## ZnCr2O4 (space group I41/amd), neutral O interstitial, 28-atom cell
mBJ results
total spin moment per cell: 0.000 μ_B
largest atomic spin magnetic moment: 2.735 μ_B

## ordered GaP₀.₅As₀.₅ (space group C2), neutral vacant arsenic site (site 3 of 3), 36-atom cell
DFT-PBE results
remark: doubtful: the moment doesn't fit the electron count, so bands are partly filled on this k-mesh
total spin moment per cell: 0.833 μ_B
largest atomic spin magnetic moment: 0.060 μ_B